Calculated properties

r2SCAN gives a Ga atom (neighbours O at 1.82, 1.83, 1.87 and 1.88 Å; nearest metal Ga at 2.97 Å; 4.37 Å from the defect) at an O vacancy (charge +1; the missing O was bonded to 3 Ga; nearest metals Ga at 1.8 Å, Ga at 1.9 Å, Ga at 2.9 Å, Zn at 3.7 Å and Ga at 3.7 Å) in a-GaZnO (Ga:Zn = 5:1) (remark: a learned potential made the glass; this form is never the stable one in HSE06) a net s spin on the atom (in its PAW sphere) of 0.003 electrons, a net p spin on the atom (in its PAW sphere) of 0.003 electrons and a net d spin on the atom (in its PAW sphere) of 0.001 electrons.
r2SCAN gives fcc Ir Σ5 (210)[001] symmetric tilt grain boundary with Zn segregant (substitutional at Ir site, 3.03 solute atoms/nm²) a shortest Zn-Ir distance of 2.41 Å, a Bader charge of the Zn solute of 0.60 e and an expansion normal to the boundary, relative to the clean one of -0.07 Å.
PBEsol + Landauer transport gives the (111) symmetric tilt boundary with tilt axis [1-10] in C11b WSi2 (remark: the same calculation in r2SCAN missed its lab check on pure metals' clean boundaries; sensitive to the cell, as the crystal has few channels) a specific resistance of 8.92 fΩ m², a mean electron reflection probability of 56.9 % and a Landauer conductance per area of 0.06375 ×10¹⁵ S/m².
r2SCAN + Boltzmann transport with a constant mean free path gives rocksalt lanthanum monoselenide (space group Fm-3m, #225) (r2SCAN-optimized geometry) (remark: not checked against measurements; without dispersion, so weakly bound layers or chains may lie too far apart) a transverse orbital magnetoresistance Δρ/ρ (averaged over three axes, with field times mean free path at 100 T nm) of 0.21 %, a transverse orbital magnetoresistance Δρ/ρ (averaged over three axes, with field times mean free path at 1000 T nm) of 5.2 %, a longitudinal orbital magnetoresistance Δρ/ρ (averaged over three axes, with field times mean free path at 100 T nm) of 0.16 % and a longitudinal orbital magnetoresistance Δρ/ρ (averaged over three axes, with field times mean free path at 1000 T nm) of 2.1 %.
r2SCAN gives an In atom (bonded to 5 O; 3.82 Å from the defect) at an O vacancy (charge 0; the missing O was bonded to 1 Ga and 2 Zn; nearest metals Ga at 1.5 Å, Zn at 1.6 Å, Zn at 1.7 Å, Zn at 3.2 Å and Ga at 3.3 Å) in amorphous mixed oxide of indium, gallium and zinc in the atomic proportions 1:1:2 (remark: such values missed their lab check, which had only other elements; a learned potential made the glass) a quadrupole coupling C_Q of ¹¹⁵In of -277 MHz and a field-gradient asymmetry η of 0.18.
r2SCAN+rVV10 gives pyrrole adsorbed on hydroxylated monoclinic HfO2(-111), with 2.3 terminal OH and 2.3 bridging OH per nm² (coverage 0.76 per nm², intact) a net Bader charge on the adsorbate of 0.06 e and a vacuum level shift on adsorption of -0.18 eV.
HSE06 on r2SCAN geometries predicts that a Ga atom (neighbours O at 1.81, 1.84, 1.89, 2.01 and 2.34 Å; nearest metal Zn at 2.86 Å; 4.71 Å from the defect) at an O vacancy (charge +1; the missing O was bonded to 2 Ga and 1 Zn; nearest metals Ga at 1.4 Å, Ga at 1.8 Å, Zn at 2.6 Å, Ga at 3.5 Å and Zn at 3.6 Å) in a-GaZnO (Ga:Zn = 2:1) (remark: not checked against measurements; a learned potential made the glass; this method's Ga and In couplings were 30 to 70% too small in two measured radicals; the isotropic part lacks core polarization; this form is never the stable one in HSE06) has an isotropic ⁶⁹Ga hyperfine coupling of 62.1 MHz, a principal ⁶⁹Ga hyperfine value (smallest in size) of 58.7 MHz, a principal ⁶⁹Ga hyperfine value (middle in size) of 58.8 MHz and a principal ⁶⁹Ga hyperfine value (largest in size) of 68.7 MHz.
r2SCAN ΔSCF on HSE06 geometries gives an O atom (bonded to 1 Si at 1.60 Å and 1 Zr at 2.01 Å with an angle of 147°; 1.3 Å into the amorphous SiO2 from the interface) in a stack of monoclinic ZrO2(001) on amorphous SiO2 (remark: atoms' shifts narrowly missed their lab check; one small model of the interface; includes this model's interface dipole) a core-level O 1s binding-energy shift (relative to the mean line inside the monoclinic ZrO2) of 0.15 eV.
HSE06 gives a substitutional C impurity at the O site in alpha-quartz silica (space group P3221, #154) (charge +1, spin 1/2, about C1 symmetry, nucleus: O with 1 C at 1.38 Å and 1 Si at 1.67 Å, 1.38 Å from the atom with the most spin) (remark: this charge is never the stable one) a principal ¹⁷O hyperfine value (smallest in size) of 7.06 MHz, a principal ¹⁷O hyperfine value (middle in size) of 9.04 MHz, a principal ¹⁷O hyperfine value (largest in size) of -69.5 MHz and a core-polarization part of the isotropic ¹⁷O hyperfine coupling of 20.1 MHz.
B3LYP-D4/C-PCM with 12 explicit outer waters predicts that Ba(C6H5O7)(H2O)5⁻ (aq) (dodecahedral, singlet, ligand bound by 1 alcohol OH and 2 carboxyl O, protonated at coordinated alcohol O; ligand, in any protonation state: citrate) has a mean bond length from Ba to the ligand's carboxyl O of 2.769 Å, a mean bond length from Ba to the ligand's alcohol OH of 2.849 Å, a mean bond length from Ba to water of 2.865 Å, a number of hydrogen bonds donated to the outer waters of 8 and a number of hydrogen bonds accepted from the outer waters of 10.
HISS gives a single N-for-O substitution in an amorphous oxide with cation composition In:Ga:Zn = 3:1:2 (at the oxygen site with four indium nearest neighbours at 2.08, 2.16, 2.20 and 2.28 Å prior to defect formation) (remark: a learned potential made the glass; not checked against measurements, and a related check on crystals missed; one site in one model) a transition level below conduction band (+1/-1) of 1.60 eV and a transition level above valence band (+1/-1) of 1.62 eV.
PBEsol gives orthorhombic CaAuGa (space group Pnma, #62) (r2SCAN-relaxed structure, b < a < c) a product ρλ of resistivity and mean free path (constant mean free path, along a) of 26.4 ×10⁻¹⁶ Ω m², a product ρλ of resistivity and mean free path (constant mean free path, along b) of 16.1 ×10⁻¹⁶ Ω m², a product ρλ of resistivity and mean free path (constant mean free path, along c) of 15.7 ×10⁻¹⁶ Ω m² and a product ρλ of resistivity and mean free path (constant mean free path, from the conductivity's mean over directions) of 18.3 ×10⁻¹⁶ Ω m².
HSE06 on r2SCAN geometries gives a Zn atom (neighbours O at 1.92, 1.94 and 2.00 Å; H at 1.62 Å; nearest metal Ga at 2.98 Å; 1.62 Å from the defect) at interstitial H (charge -1; as H on metal; nearest metals Zn at 1.6 Å, In at 1.8 Å, Ga at 2.5 Å, Zn at 3.0 Å and In at 3.2 Å) in amorphous InGaZnO4 quenched at 270 K/ps (remark: such values missed their lab check; a learned potential made the glass; usually not the lowest form at this charge) a quadrupole coupling C_Q of ⁶⁷Zn of 11.4 MHz and a field-gradient asymmetry η of 0.63.
ωB97M-V without VV10//ωB97X-D3(BJ) predicts that gaseous Mg(EtCp)2 (name: bis(ethylcyclopentadienyl)magnesium) (remark: not checked against measurements) has a mean static electronic polarizability of 25.2 Å³.
r2SCAN predicts that interstitial H in amorphous In-Ga-Zn oxide (In:Ga:Zn = 5:1:6) (charge -1, with H bonded to Zn at 1.58 Å, and 2.62 Å from the nearest O) (remark: a learned potential made the glass; this method's wavenumbers just missed their lab check) has a highest harmonic wavenumber of H of 1713 cm-1 and a Bader charge of H of -0.39 e.
transition-state theory on r2SCAN+rVV10 with RPBE's prefactor gives a Pt adatom on Ni(111) (remark: this method missed its lab check on barriers; only a scale, as the barrier is under 3 kT) a rate per path of hopping in the easiest direction (250 °C) of 1.2e+11 s⁻¹ and a rate per path of hopping in the easiest direction (400 °C) of 2e+11 s⁻¹.
LAK on r2SCAN geometries predicts that an O atom (bonded to 1 In and 3 Zn; 3.77 Å from the defect) at interstitial H (charge +1; as a hydroxyl; nearest metals Zn at 2.4 Å, In at 2.8 Å, Zn at 2.8 Å, Zn at 2.8 Å and In at 2.9 Å) in amorphous In-Zn oxide (In:Zn = 1:5) (remark: such values missed their lab check; a learned potential made the glass; includes a lasting rearrangement of the glass; the sign means little, as η is near 1) has a quadrupole coupling C_Q of ¹⁷O of -2.74 MHz.
HSE06 gives the vacancy–O complex (Vac_Ga–O_N) in wurtzite gallium nitride (space group P63mc, #186) (charge 0, spin 1, about Cs symmetry, nucleus: Ga with 4 N at 1.87 to 1.99 Å, 3.3 Å from the atom with the most spin, mean of 2 alike) (remark: the ground state is unsure; the isotropic part lacks core polarization) an isotropic ⁶⁹Ga hyperfine coupling a of -9.15 MHz and an axial ⁶⁹Ga hyperfine coupling b (A∥ = a + 2b) of -0.23 MHz.
HSE06 predicts that Mn on Hf's site in HfSiO4 (space group I41/amd) (in its lowest form at each charge) (remark: the supercell may bias an open shell's anisotropy; not checked against measurements) has a slope of the formation energy with tensile biaxial strain in the (001) plane (charge -2, Fermi level at the valence band top) of -74 meV/% and a slope of the formation energy with tensile strain under uniaxial stress along [100] (charge -2, Fermi level at the valence band top) of -35 meV/%.
harmonic transition-state theory on r2SCAN+rVV10//rev-vdW-DF2 gives the reaction C2H4* → 2 CH2* on Si/Ti-terminated C54-TiSi2(131) (axes a < b < c) (remark: the same calculation in rev-vdW-DF2 missed its lab check on barriers) a log10 of the forward rate constant in s⁻¹ (200 °C) of -1.2, a log10 of the forward rate constant in s⁻¹ (300 °C) of 1.4, a log10 of the forward rate constant in s⁻¹ (400 °C) of 3.2, a log10 of the backward rate constant in s⁻¹ (300 °C, per site at unit coverages) of -3.2 and a log10 of the reaction probability per collision from the gas (300 °C) of -3.1.
HSE06 on r2SCAN+rVV10 geometries gives Al in place of Hf at the 180° domain wall on (110) in polar orthorhombic (Pca21) HfO2 (with the tetragonal pattern reversed and the polar layers in register, charge -1, defect at (0, 0, 0) of the non-polar parent's cell, one defect per 73 Å² of wall, wall moving with oxygen crossing the cation plane) (remark: not checked against measurements; depends on the cell's width; a lower path may be missing; uncorrected for its images' field, which can attract the wall) a barrier for the wall to step through the defect (easier direction) of 0.364 eV, a barrier for the wall to step through the defect (harder direction) of 0.548 eV, a highest overall climb for the wall to pass the defect (easier direction) of 0.526 eV and a highest overall climb for the wall to pass the defect (harder direction) of 0.548 eV.
harmonic transition-state theory on optB88-vdW//rev-vdW-DF2 predicts that the reaction O2* → 2 O* on Rh(111) precovered with 1.9 acac per nm² (1.57 nm² cell, acac: acetylacetonate) (remark: the same calculation in rev-vdW-DF2 missed its lab check on clean surfaces' barriers) has a log10 of the forward rate constant in s⁻¹ (200 °C) of 12.4, a log10 of the forward rate constant in s⁻¹ (300 °C) of 12.5, a log10 of the forward rate constant in s⁻¹ (400 °C) of 12.6 and a log10 of the backward rate constant in s⁻¹ (300 °C, per site at unit coverages) of -8.9.
LDA predicts that B3-type GaN with cation-site occupancies of 12.5% Zn and 12.5% Zr (σ = 0, single SQS configuration, Ga36Zn6Zr6N48) (remark: not checked against measurements) has a lattice constant a of 4.524 Å.
r2SCAN+rVV10 predicts that an O atom (bonded to Mo) of intact adsorbed MoOCl4 on amorphous Al2O3 with 7.2 OH per nm² (coverage 0.90 per nm²) (remark: one small patch, and a learned potential made the glass; the surface is metastable, as it has a lower form) has a bond length O-Mo of 1.66 Å and a height above the adsorbate-free surface's top heavy atom of 2.6 Å.